{"formula": "the reaction CH3CH2I* → C2H5* + I* on Rh(111)", "xc": "optB88-vdW//rev-vdW-DF2", "remark": "not checked against measurements", "reaction energy (each species adsorbed separately) [eV]": -1.21}
{"formula": "Mo", "sg": "Im-3m", "case": "free-standing 2.9 nm thick (110) film, 13 atomic layers, with 7.1 H atoms/nm² adsorbed in an ordered layer on the top face", "xc": "PBEsol on rescaled r²SCAN geometries", "remark": "this method missed its lab check on elements' work functions", "work function (mean of the top and bottom faces) [eV]": 4.66}
{"formula": "amorphous SiO2", "case": "one Ne atom, at one cell's lowest site, centred 2.82 Å from the nearest atom of the undisturbed glass, closest contact Ne to O 2.84 Å", "xc": "PBE0-D3(BJ) on r²SCAN+rVV10 geometries", "remark": "not checked against measurements; a learned potential made the glass", "solution energy (from the free gas, negative if bound) [eV]": -0.05}
{"formula": "gas-phase negative ion formation via e⁻ + SiF2(OH) → SiF(OH)⁻ + F", "xc": "ωB97M-V//ωB97X-D3(BJ)", "remark": "not checked against measurements", "thermochemical threshold energy at 0 K [eV]": 4.46}
{"formula": "an isolated pair of neutral Pd and Ag atoms", "case": "lowest electronic state found, relative to the separate atoms", "xc": "scalar-relativistic Hartree-Fock", "remark": "not checked against measurements", "interaction energy (0.8 Å apart) [eV]": 588.5, "interaction energy (0.9 Å apart) [eV]": 358.9, "interaction energy (1 Å apart) [eV]": 229.4, "interaction energy (1.1 Å apart) [eV]": 148.9, "interaction energy (1.2 Å apart) [eV]": 99.04, "interaction energy (1.3 Å apart) [eV]": 65.54}
{"formula": "substitutional S on one Si site 2.5 Å below the Si-terminated (112) surface of tetragonal MoSi2", "xc": "BEEF-vdW on rescaled rev-vdW-DF2 geometries", "remark": "the same calculation in rev-vdW-DF2 missed its lab check on pure metals", "substitution energy (S taken from gaseous H2S minus H2, Si returned to solid Si) [eV]": 1.05, "segregation energy (from the like site 4.4 Å deep, negative if this site is favored) [eV]": -0.06}
{"formula": "alpha-Al2O3", "sg": "R-3c, no. 167", "case": "indium atom occupying an aluminum lattice site, neutral defect, directionally averaged", "xc": "PBEsol (partly with r²SCAN force constants) + T-matrix and Boltzmann transport", "remark": "the same calculation in r2SCAN missed its lab check", "threshold defect concentration (lowering the lattice thermal conductivity at 300 K by 10%) [cm⁻³]": 2.4e+19, "threshold defect concentration (lowering the lattice thermal conductivity at 300 K by 50%) [cm⁻³]": 4.6e+20}
{"formula": "aqueous half-reaction [Fe(OH)(H2O)5]²⁺ + H⁺ + e⁻ ⇌ [Fe(H2O)6]²⁺", "xc": "ωB97M-V/C-PCM//B3LYP-D4 with no outer waters", "remark": "the same calculation in ωB97M-V/SMD missed its lab check", "standard reduction potential vs SHE [V]": 1.59}
{"formula": "m-ZrO2", "case": "tungsten atom occupying a zirconium lattice site, at the chemical-potential limit giving the lowest formation energy, Δμ(W) = 0 eV, Δμ(Zr) = -4.94 eV (elemental references)", "xc": "r²SCAN with HSE06 band edges", "remark": "not checked against measurements", "formation energy with Fermi level at valence band top (charge +2) [eV]": -5.49, "formation energy with Fermi level at valence band top (charge +1) [eV]": -2.53, "formation energy with Fermi level at valence band top (charge 0) [eV]": 0.93, "formation energy with Fermi level at valence band top (charge -1) [eV]": 5.85, "formation energy with Fermi level at valence band top (charge -2) [eV]": 11.00, "formation energy with Fermi level in mid gap [eV]": -0.28}
{"formula": "SiO2 on Si0.5Ge0.5(001) pseudomorphic to Si", "case": "Si dangling bond (backed by two Si and one Ge, a model of the Pb1 centre) near the interface, 1.0 Å into the Si0.5Ge0.5 from interface 1, total charge 0, reaction: Si-H → bare Si + H in a nearby bond", "xc": "HISS", "remark": "one path at one site in one model; the same calculation in HSE06 missed its lab check", "forward barrier [eV]": 2.92, "reverse barrier [eV]": 0.77, "reaction energy (final less initial state) [eV]": 2.15}
{"formula": "amorphous indium gallium zinc oxide with an atomic ratio of In:Ga:Zn = 5:1:3", "case": "O atom (neighbours Zn at 1.88 Å (which has 3 O), Zn at 2.05 Å (5 O), In at 2.07 Å (4 O); H at 2.26 Å; 2.26 Å from the defect) at an O vacancy holding one H (charge -1; as H on metal; the missing O was bonded to 1 Ga and 2 Zn; nearest metals In at 1.6 Å, In at 1.8 Å, Zn at 1.9 Å, Zn at 3.5 Å and In at 3.6 Å)", "xc": "LAK on r²SCAN geometries", "remark": "such values missed their lab check; a learned potential made the glass; it may ionize in a larger cell; metals trap two of the electrons, and in HSE06 such forms are almost never as stable as charge +1", "quadrupole coupling C_Q of ¹⁷O [MHz]": 4.49, "field-gradient asymmetry η": 0.64}
{"formula": "amorphous indium gallium zinc oxide with an atomic ratio of In:Ga:Zn = 3:2:1", "case": "O atom (neighbours Ga at 1.85 Å (which has 3 O), Zn at 1.92 Å (4 O), In at 2.13 Å (5 O); 3.26 Å from the defect) at an O vacancy holding two H (charge +1; as H2; the missing O was bonded to 2 In, 1 Ga and 1 Zn; nearest metals Ga at 2.0 Å, Zn at 2.6 Å, In at 2.8 Å, In at 3.1 Å and In at 3.6 Å)", "xc": "LAK on r²SCAN geometries", "remark": "not checked against measurements; a learned potential made the glass; it may ionize in a larger cell; this form is never the stable one in HSE06", "isotropic ¹⁷O hyperfine coupling [MHz]": -97.0, "principal ¹⁷O hyperfine value (smallest in size) [MHz]": -86.0, "principal ¹⁷O hyperfine value (middle in size) [MHz]": -86.0, "principal ¹⁷O hyperfine value (largest in size) [MHz]": -117}
{"formula": "CH3CHC(O)CHCCC* + O* → CH2CHC(O)CHCCC* + OH* on Ir(211)", "xc": "r²SCAN+rVV10//rev-vdW-DF2", "remark": "the same calculation in rev-vdW-DF2 missed its lab check", "activation barrier from the separately adsorbed reactants [eV]": 2.09}
{"formula": "TiO2 with a rutile-type crystal structure", "case": "(110) film clamped to the lattice of SnO2, space group Ima2, the ideal rutile cell's axes a ≤ b", "xc": "DFT-PBEsol", "remark": "not checked against measurements; the cell is polar, so this may be a frozen ferroelectric's response; undoped rutile TiO2 comes out much too soft", "ionic polarization from formal charges [μC/cm²]": 60.4}
{"formula": "gas-phase dissociative ionization e⁻ + SiMe3(NMe2) → SiMe3 + NMe2⁺ + 2 e⁻", "xc": "ωB97M-V//ωB97X-D3(BJ)", "remark": "not checked against measurements; a ground state's spin is unsure; the ion is taken intact, though it has a lower isomer", "thermochemical threshold energy at 0 K [eV]": 12.95}
{"formula": "OH⁻ + Mg DEA channel of gaseous Mg(OH)", "xc": "B2GP-PLYP-D3(BJ)//ωB97X-D3(BJ)", "remark": "not checked against measurements", "thermochemical threshold energy at 0 K [eV]": 1.36}